| Crystal | Symmetry | Case | Functional | Remark | Result |
|---|---|---|---|---|---|
| scheelite cerium niobate (001) surface | - | - | r2SCAN+U | - | energy of adsorption of H₂O at a metal or metalloid ion site -0.97 eV; energy of adsorption of CO at a metal or metalloid ion site -0.34 eV; E_ads(CO) − E_ads(H₂O) on a metal or metalloid ion 0.63 eV |
| monoclinic hafnium titanate (001) surface | C2/m | on: cation | DFT (r2SCAN) | - | energy of adsorption of H₂O at a metal or metalloid ion site -0.88 eV; energy of adsorption of NH₃ at a metal or metalloid ion site -1.12 eV; E_ads(H₂O) − E_ads(NH₃) on a metal or metalloid ion 0.24 eV |
| monoclinic nickel dichromate (010) surface | C2/c | - | r2SCAN+U | - | energy of adsorption of H₂O at a metal or metalloid ion site -1.05 eV; energy of adsorption of NH₃ at a metal or metalloid ion site -1.39 eV; E_ads(H₂O) − E_ads(NH₃) on a metal or metalloid ion 0.34 eV |
| LiNbO3-type zinc metatitanate (11-20) surface | R3c | - | r2SCAN+U | with the H2O split | energy of adsorption of H₂O at a metal or metalloid ion site -1.78 eV |
| rhombohedral Li₂ZnMo₂O₈ (0001) surface | R3 | on: cation | DFT (r2SCAN) | - | energy of adsorption of H₂O at a metal or metalloid ion site -1.01 eV; energy of adsorption of NH₃ at a metal or metalloid ion site -1.31 eV; E_ads(H₂O) − E_ads(NH₃) on a metal or metalloid ion 0.30 eV |
| tetragonal MnTi₄O₁₀ (211) surface | I4₁/a | on: cation | r2SCAN+U | - | energy of adsorption of H₂O at a metal or metalloid ion site -1.03 eV; energy of adsorption of NH₃ at a metal or metalloid ion site -1.51 eV; E_ads(H₂O) − E_ads(NH₃) on a metal or metalloid ion 0.48 eV |
| Mg3RuW4O16 | P-1 | (010) surface | r2SCAN+U | - | energy of adsorption of H₂O at a metal or metalloid ion site -1.35 eV; energy of adsorption of CO at a metal or metalloid ion site -2.75 eV; E_ads(CO) − E_ads(H₂O) on a metal or metalloid ion -1.40 eV |
| rhombohedral NiPtO₃ (01-12) surface | R-3 | on: cation, u: Ni 6 | r2SCAN+U with 6 eV on Ni | with the H2O split | energy of adsorption of H₂O at a metal or metalloid ion site -1.88 eV |
| orthorhombic silver(II) sulfate (110) surface | Pnma | on: cation | DFT (r2SCAN) | - | energy of adsorption of H₂O at a metal or metalloid ion site -0.78 eV; energy of adsorption of NH₃ at a metal or metalloid ion site -1.38 eV; E_ads(H₂O) − E_ads(NH₃) on a metal or metalloid ion 0.60 eV |
| trigonal CdMnTeO₆ (0001) surface | P312 | on: cation | r2SCAN+U | - | energy of adsorption of H₂O at a metal or metalloid ion site -1.17 eV; energy of adsorption of NH₃ at a metal or metalloid ion site -1.43 eV; E_ads(H₂O) − E_ads(NH₃) on a metal or metalloid ion 0.26 eV |
| orthorhombic VSbO₅ (010) surface | Pnma | - | r2SCAN+U | with the H2O split | energy of adsorption of H₂O at a metal or metalloid ion site -1.24 eV; E_ads(H₂O) − E_ads(NH₃) on a metal or metalloid ion 0.36 eV |
| wolframite-type ScTaO4 | P2/c | (11-1) surface, on: cation | DFT (r2SCAN) | - | energy of adsorption of H₂O at a metal or metalloid ion site -1.49 eV; energy of adsorption of NH₃ at a metal or metalloid ion site -1.35 eV; E_ads(H₂O) − E_ads(NH₃) on a metal or metalloid ion -0.14 eV |